Calculated properties

With r²SCAN+rVV10, we obtain for In₂YGeTe₄ (P2/m) a calculated electronic band gap of 0.00 eV. With HSE06, we obtain for SrLa2Se4 (Fd-3m) a calculated electronic band gap of 3.08 eV. With HSE06, we obtain for SnBi₄Te₇ (P3̄m1) a calculated electronic band gap of 0.81 eV. With HSE06, we obtain for Y₆CSe₂S₃ (C2/m) a calculated electronic band gap of 0.00 eV. Calculations on Pt₂CaBa₃O₉ (C2/c) with HSE06 yield a calculated electronic band gap of 0.65 eV. With r²SCAN, we obtain for WTeS (F-43m) a calculated electronic band gap of 0.00 eV. With HSE06, we obtain for Eu3Sc2Sb3O14 (Cm) a calculated electronic band gap of 0.21 eV. Calculations on Ni₃Sr₂Si₂ (Pmma) with r²SCAN yield a calculated electronic band gap of 0.00 eV.